When (cyclopentadienyl)tris(dimethylamido)hafnium adsorbed on a full inhibitor layer of acetic acid (bound by AcOH + NH2* → C2H3O2* + NH3; 4.3 per nm²) on amorphous Si$_{3}$N$_{4}$ with surface densities of 4.3 NH$_{2}$ and 4.3 NH per nm² (simulation cell cross-section 1.16 nm²) is calculated with transition-state theory on optB88-vdW//r2SCAN+rVV10 (remark: not checked against measurements; one patch of a glass that a learned potential made; the slab has a lower form; with estimated vibrations), the Arrhenius activation energy of molecular desorption (250 °C) is 1.02 eV, the log10 of the rate constant of molecular desorption in s⁻¹ (150 °C) is 6.9, the log10 of the rate constant of molecular desorption in s⁻¹ (250 °C) is 9.2 and the log10 of the rate constant of molecular desorption in s⁻¹ (350 °C) is 10.8. We ran transition-state theory on optB88-vdW//r2SCAN+rVV10 on (dimethylamino)trimethylsilane adsorbed on NH$_{2}$-functionalized α-cristobalite SiO$_{2}$(101) (4.9 groups nm⁻²) (simulation cell cross-section 1.63 nm²) (remark: not checked against measurements; the slab has a lower form; the surface is metastable, as it has a lower form) and found that its Arrhenius activation energy of molecular desorption (250 °C) is 0.71 eV, its log10 of the rate constant of molecular desorption in s⁻¹ (150 °C) is 8.7, its log10 of the rate constant of molecular desorption in s⁻¹ (250 °C) is 10.3, its log10 of the rate constant of molecular desorption in s⁻¹ (350 °C) is 11.4 and its log10 of the rate constant of molecular desorption in s⁻¹ (450 °C) is 12.1.